First-principles data

Bis(cyclopentadienyl)ruthenium adsorbed on a-InGaZnO4 with an OH site density of 6.9 sites/nm² (supercell area of 1.16 nm²) was studied in r²SCAN+rVV10 (remark: one patch of a glass that a learned potential made; the slab has a lower form), where its supercell dipole moment change due to adsorption, positive when the positive end points to the vacuum equals 0.20 e Å, its ΔE_ZPE of adsorption equals 0.04 eV and its harmonic adsorption entropy at 250 °C and 1 bar equals -164 J/(mol K).